First-principles data

When the neutral point defect V_Yb in trigonal Zn2YbAs2 (P-3m1) (30-atom cell, from the pure elements) is calculated with hybrid DFT (HSE06) (remark: doubtful: it includes the strain energy of another functional's geometry), the formation energy E_f is 4.0 eV.